{"compound": "In", "space_group": "I4/mmm", "method": "DFT (PBEsol)", "DOS within ~0.2 eV of EF [states/eV per atom]": 0.443, "⟨vF⟩ [10⁵ m/s]": 15.25, "C11 [GPa]": 54.81, "C12 [GPa]": 40.50, "C13 [GPa]": 44.01, "C33 [GPa]": 50.41, "experiment": "C11 45.35 GPa (tetragonal, single crystal, 300 K, adiabatic), C12 39.5 GPa (single crystal, 293 K), C13 40.51 GPa (tetragonal), C33 45.2 GPa (body-centered tetragonal, single crystal, 298 K, adiabatic)"}
{"compound": "Ni2CoFe", "space_group": "Pmma", "system": "+1.6% biaxial strain in the (001) plane, other dimensions held", "method": "DFT (PBEsol)", "remark": "doubtful", "E(ε) − E(0) [meV/atom]": 8.617}
{"compound": "AlGa2As3", "space_group": "P3m1", "system": "+1.6% biaxial strain in the (0001) plane", "method": "DFT (PBEsol)", "mean atomic volume [Å³/atom]": 24}
{"compound": "SnIn2Ag9", "space_group": "P-3m1", "method": "DFT (r2SCAN)", "mean atomic volume [Å³/atom]": 19}
{"compound": "alpha-sodium azide", "system": "at 4.5 GPa", "method": "DFT (PBEsol)", "lowest optical phonon frequency at Γ (imaginary shown as negative) [1/cm]": 174.0, "orientationally averaged electronic relative permittivity εr,∞": 2.637, "orientationally averaged refractive index in the long-wavelength limit": 1.624, "experiment": "NaN3 (R-3m) at ambient pressure: electronic permittivity 2.2, refractive index 1.38 (in the basal plane)"}
{"compound": "AlLuYN3", "space_group": "Imm2", "system": "at 4 GPa", "method": "DFT (PBEsol)", "hole effective mass (harmonic mean over directions) [m₀]": 0.403}
{"compound": "TaBaO3", "space_group": "P4/mmm", "system": "at 4 GPa", "method": "MACE-MPA-0 (machine-learned potential)", "mean atomic volume [Å³/atom]": 14}
{"compound": "Zn4HgS3Se2", "space_group": "Cm", "system": "+1% biaxial strain in the (0001) plane", "method": "HSE06@PBE", "calculated Eg [eV]": 1.2}